r2SCAN+rVV10//rev-vdW-DF2 run on gaseous Yb2(C5H5)4(NH2)2 in the saturated vapor over solid Yb2(C5H5)4(NH2)2, molecular crystal, space group I222 (remark: the same calculation in rev-vdW-DF2 missed its lab check on differences between like compounds; melting and decomposition are ignored) finished: mole fraction at the temperature giving a vapor pressure of 1 Torr = 1
r2SCAN-D4//rev-vdW-DF2 run on gaseous Ti2(OiPr)4Cl4 in the saturated vapor over solid Ti2(OiPr)4Cl4, molecular solid, P21/c, 2 f.u. per primitive cell (remark: the same calculation in rev-vdW-DF2 missed its lab check on differences between like compounds; melting and decomposition are ignored; this method overstates metal-organics' vapor pressures, on average over tenfold; a very soft mode may overstate the entropy and pressure) finished: mole fraction at the temperature giving a vapor pressure of 1 Torr = 2.1e-05